| Compound | Theory | Remark | Result |
|---|---|---|---|
| hexagonal C(0001) on palmierite-type Sr₃V₂O₈(0001) | r²SCAN+rVV10 | - | minimum atom–atom distance between film and substrate 3.01 Å; interfacial dipole 0.0698 eV |
| orthorhombic Sr₂Sn(100)/orthorhombic Ta₃N₅(110) stack | r²SCAN+rVV10 with HSE06 band edges | - | valence band offset Ev(Sr₂Sn) − Ev(Ta₃N₅) 1.88 eV; conduction band offset Ec(Sr₂Sn) − Ec(Ta₃N₅) 0.173 eV |
| rutile IrO₂(100) on cubic CdSe(110) | r²SCAN+rVV10 | - | minimum atom–atom distance between film and substrate 2.18 Å; interfacial dipole 1.08 eV |
| orthorhombic SrCaSi(001) on monoclinic Bi₂Se₃O₁₀(100) | r²SCAN+rVV10 | - | separation work 0.912 J/m2; minimum atom–atom distance between film and substrate 2.33 Å; interfacial dipole -2.16 eV |
| Sb(0001) contact to monolayer GaS | r²SCAN+rVV10 with HSE06 band edges | this method failed a lab check: a barrier's change between two contacts, against spectra | electron injection barrier 0.591 eV; hole injection barrier 2.68 eV |
| Bi2Te2Se on HfSSe | r²SCAN+rVV10 with HSE06 band edges | this method failed a lab check: barrier for holes | valence band offset Ev(HfSSe) − Ev(Bi₂Te₂Se) -0.498 eV |
| GaN/a-Si₀.₇Al₀.₃O₁.₈₅ interface | dielectric-dependent PBE0 | a learned potential made the glass | computed Eg (insulator) 8.94 eV |
| tetragonal PtS(100)/orthorhombic SrZnO₂(101) stack | r²SCAN+rVV10 with HSE06 band edges | - | valence band offset Ev(PtS) − Ev(SrZnO₂) 1.78 eV; conduction band offset Ec(PtS) − Ec(SrZnO₂) -0.511 eV |
| Fm-3m Ag(111) on P63/m Si3N4(10-10), fit 3 | r²SCAN+rVV10 | - | minimum atom–atom distance between film and substrate 2.21 Å; interfacial dipole -2.20 eV |
| Pm-3m FeCo(110) on P63/mmc WSe2(0001) | r²SCAN+rVV10 | this method failed a lab check: work of separation | separation work 0.970 J/m2 |
| tetragonal Rb₂HgO₂(001)/orthorhombic SrSnO₃(010) stack | r²SCAN+rVV10 with HSE06 band edges | - | valence band offset Ev(Rb₂HgO₂) − Ev(SrSnO₃) -0.952 eV; conduction band offset Ec(Rb₂HgO₂) − Ec(SrSnO₃) -1.13 eV |
| hexagonal Ho(10-10) on top of cubic Rb₃AuO(100) | r²SCAN+rVV10 with HSE06 band edges | this method failed a lab check: a barrier's change between two metals on one substrate; 4f levels left out | electron injection barrier -0.109 eV; hole injection barrier 1.08 eV |
| P63/mmc BaAgP(10-12) on C2/c SrGa4O7(100) | r²SCAN+rVV10 | - | separation work 1.75 J/m2; minimum atom–atom distance between film and substrate 1.86 Å; interfacial dipole -1.36 eV |
| P4/nmm BaZrN2(001) on Fm-3m NaBr(100), fit 2 | r²SCAN+rVV10 with HSE06 band edges | - | valence band offset Ev(BaZrN₂) − Ev(NaBr) 3.53 eV; conduction band offset Ec(BaZrN₂) − Ec(NaBr) 0.178 eV |
| two-layer ZrTe₃ | r²SCAN+rVV10 | - | normal stiffness 53.6 GPa/nm; shear stiffness 13.7 GPa/nm; interlayer gap measured between outermost atom centers 3.31 Å |
| P4mm BaTiO3(210) on P63mc BeO(10-10) | r²SCAN+rVV10 | - | separation work 1.67 J/m2; minimum atom–atom distance between film and substrate 1.60 Å; interfacial dipole -0.641 eV |